Simulation summary

1. SmAu₃Al₇ (R3̄c): r2SCAN meta-GGA (remark: 4f moments left out) magnetization M 0.00 μB per atom